Computed values

AlAs (space group F-43m), antiphase boundary on (110), after sliding sideways from the ideal structure, under 3% tensile strain along the plane's normal, counting the work against that constant stress, repeated every 31 Å / HSE06 on r²SCAN geometries (remark: not checked against measurements) / calculated BGN 0.396 eV / valence band maximum relative to that of the perfect crystal 0.316 eV / conduction-band-edge shift with respect to the defect-free crystal, ΔE_CBM -0.080 eV / calculated energy gap E_g of the pristine crystal (no fault) 1.950 eV
InP (space group F-43m), coherent twin boundary on (111), a rotation twin, under 2% compressive biaxial strain in the plane, repeated every 34 Å / TASK on r²SCAN geometries (remark: not checked against measurements; a shift away from the gap comes only from the repetition) / calculated BGN -0.004 eV / valence band maximum relative to that of the perfect crystal 0.004 eV / conduction-band-edge shift with respect to the defect-free crystal, ΔE_CBM 0.008 eV
gallium nitride (space group #186), prismatic stacking fault (PSF) on the (11-20) plane, translation 1/2[1-101], fault repeat distance of 30 Å / TASK on r²SCAN geometries (remark: not checked against measurements) / calculated BGN 0.096 eV / valence band maximum relative to that of the perfect crystal 0.084 eV / conduction-band-edge shift with respect to the defect-free crystal, ΔE_CBM -0.011 eV
gallium phosphide (space group #216), intrinsic stacking fault (ISF) on (111), compressed by 3% perpendicular to the plane, with the work term for that constant stress included, periodic images 52 Å apart / r2SCAN (remark: not checked against measurements; a shift away from the gap comes only from the repetition) / calculated BGN 0.061 eV / valence band maximum relative to that of the perfect crystal -0.010 eV / conduction-band-edge shift with respect to the defect-free crystal, ΔE_CBM -0.071 eV
cadmium selenide (space group #186), extrinsic (extra-plane) stacking fault on (0001), periodic images 53 Å apart / r2SCAN (remark: not checked against measurements) / calculated BGN 0.024 eV / valence band maximum relative to that of the perfect crystal 0.006 eV / conduction-band-edge shift with respect to the defect-free crystal, ΔE_CBM -0.018 eV
zinc oxide (space group #186), I2-type BSF on (0001), compressed by 3% perpendicular to the plane, with the work term for that constant stress included, periodic images 51 Å apart / r2SCAN (remark: not checked against measurements) / calculated BGN 0.087 eV / valence band maximum relative to that of the perfect crystal 0.052 eV / conduction-band-edge shift with respect to the defect-free crystal, ΔE_CBM -0.035 eV
beryllium oxide (space group #186), prismatic stacking fault (PSF) on the (11-20) plane, translation 1/2[1-101], fault repeat distance of 30 Å / HSE06 on r²SCAN geometries (remark: not checked against measurements) / calculated BGN 0.309 eV / valence band maximum relative to that of the perfect crystal 0.040 eV / conduction-band-edge shift with respect to the defect-free crystal, ΔE_CBM -0.269 eV / calculated energy gap E_g of the pristine crystal (no fault) 9.564 eV
zinc selenide (space group #216), (110) APB, after in-plane translation away from the ideal configuration, under 2% in-plane biaxial compression, one fault every 30 Å / HSE06 on r²SCAN geometries (remark: not checked against measurements) / calculated BGN 1.187 eV / valence band maximum relative to that of the perfect crystal 0.665 eV / conduction-band-edge shift with respect to the defect-free crystal, ΔE_CBM -0.522 eV / calculated energy gap E_g of the pristine crystal (no fault) 2.420 eV
aluminum nitride (space group #186), (0001) I1 intrinsic stacking fault, biaxially compressed by 2% in the plane, recurring with a period of 48 Å / r2SCAN (remark: not checked against measurements) / calculated BGN 0.251 eV / valence band maximum relative to that of the perfect crystal 0.061 eV / conduction-band-edge shift with respect to the defect-free crystal, ΔE_CBM -0.190 eV
Ge (space group Fd-3m), coherent twin boundary on (111), under 2% tensile biaxial strain in the plane, repeated every 36 Å / TASK on r²SCAN geometries (remark: not checked against measurements; a shift away from the gap comes only from the repetition) / calculated BGN 0.045 eV / valence band maximum relative to that of the perfect crystal -0.002 eV / conduction-band-edge shift with respect to the defect-free crystal, ΔE_CBM -0.047 eV
Si (space group P63/mmc), I2 stacking fault on (0001), repeated every 51 Å / TASK on r²SCAN geometries (remark: not checked against measurements; a shift away from the gap comes only from the repetition) / calculated BGN -0.021 eV / valence band maximum relative to that of the perfect crystal -0.020 eV / conduction-band-edge shift with respect to the defect-free crystal, ΔE_CBM 0.001 eV
carbon (space group #227), intrinsic stacking fault (ISF) on (111), 2% biaxial tensile strain in the plane, periodic repeat of 47 Å / TASK on r²SCAN geometries (remark: not checked against measurements; a shift away from the gap comes only from the repetition) / calculated BGN 0.013 eV / valence band maximum relative to that of the perfect crystal 0.043 eV / conduction-band-edge shift with respect to the defect-free crystal, ΔE_CBM 0.030 eV
silicon carbide (space group #216), (111) CTB, rotation twin, 3% compression along the plane normal, enthalpy at that constant normal stress, repeat distance 34 Å / HSE06 on r²SCAN geometries (remark: not checked against measurements; a shift away from the gap comes only from the repetition; not converged with the faults' spacing) / calculated BGN -0.063 eV / valence band maximum relative to that of the perfect crystal 0.004 eV / conduction-band-edge shift with respect to the defect-free crystal, ΔE_CBM 0.066 eV
BN (space group P63mc), I1 stacking fault on (0001), repeated every 48 Å / HSE06 on r²SCAN geometries (remark: a shift away from the gap comes only from the repetition) / calculated BGN -0.051 eV / valence band maximum relative to that of the perfect crystal -0.003 eV / conduction-band-edge shift with respect to the defect-free crystal, ΔE_CBM 0.048 eV
indium nitride (space group #186), I2-type BSF on (0001), 2% biaxial tensile strain in the plane, periodic repeat of 51 Å / TASK on r²SCAN geometries (remark: not checked against measurements) / calculated BGN 0.068 eV / valence band maximum relative to that of the perfect crystal 0.021 eV / conduction-band-edge shift with respect to the defect-free crystal, ΔE_CBM -0.047 eV
boron arsenide (space group #216), extrinsic (extra-plane) stacking fault on (111), periodic images 53 Å apart / HSE06 on r²SCAN geometries (remark: a shift away from the gap comes only from the repetition) / calculated BGN 0.005 eV / valence band maximum relative to that of the perfect crystal 0.038 eV / conduction-band-edge shift with respect to the defect-free crystal, ΔE_CBM 0.034 eV